First-principles data

compound; space group; system; theory; result; experiment
BiSb (bismuth antimonide); Pmma; (011) face; r²SCAN+D4; surface energy 0.29 J/m^2; -
PdPtZn₂; P4/mmm; -; r²SCAN; "volumetric mass density 12.80 g/cm³; formation energy with respect to competing phases 9 meV/atom; Fermi-level density of states 0.19 per eV per atom"; -
cristobalite-type BAsO4; I-4; -; r²SCAN+rVV10, harmonic; "lowest Γ-point optical phonon frequency (r2SCAN, negative if imaginary) 222 cm^-1; r2SCAN wavenumber of the highest optical mode at Γ excluding the non-analytical term 976 cm^-1; ω_min at cell-doubling q-points (r2SCAN, negative if imaginary) 78 cm^-1; phonon ω_min (r2SCAN, negative if imaginary, else 0) 0 cm^-1; highest r2SCAN phonon frequency 1115 cm^-1; average phonon frequency ⟨ω⟩ calculated with r2SCAN 562 cm^-1"; -
Sn₃NbTe₅; P1; -; r²SCAN+rVV10; E_f -0.35 eV per atom; -
ScGaO₂; P2₁/c; -; r²SCAN; "volumetric mass density 4.63 g/cm³; formation energy with respect to competing phases 72 meV/atom; cohesion energy 5.92 eV per atom; Fermi-level density of states 0.03 per eV per atom"; -
V₃NiSb₅; Cmc2₁; -; r²SCAN+rVV10; net magnetic moment μ 0.00 μB/atom; -
Ca4TiSi4O14·5H2O; P1; -; r²SCAN+rVV10; E_f -2.40 eV per atom; -
HgSnGeAs₂; Imma; -; r²SCAN+rVV10; net magnetic moment μ 0.00 μB/atom; -
CuMnVSe4; P4122; -; r²SCAN+rVV10; E_f -0.73 eV per atom; -
Mg₄TaN₄; P2₁/c; -; r²SCAN; E_f -1.07 eV per atom; -
MgGa2C2; P3; -; r²SCAN; V/N 15.0 Å3/atom; -
MnScO₃; Cc; -; r²SCAN; "largest atomic magnetic moment 3.24 μ_B; saturation magnetic polarisation Js 0.00 T; energy change from FM to the most stable non-FM ordering -2 meV per magnetic atom"; MnScO3 (hexagonal, P63cm): ordered moment = 4 μB (for Mn, 4.2 K, approximate)
VMoO₃; R3c; -; r²SCAN+U; "shear modulus 83 GPa; Young modulus 219 GPa"; -
Nb₅Si₂; Cmce; -; r²SCAN; E_f -0.51 eV per atom; -
NbV₇Te₈; P3̄m1; -; r²SCAN+rVV10; net magnetic moment μ 0.00 μB/atom; -
Ba₃YN₃; Pnma; -; r²SCAN; "volumetric mass density 5.61 g/cm³; formation energy with respect to competing phases 140 meV/atom; cohesion energy 4.38 eV per atom"; -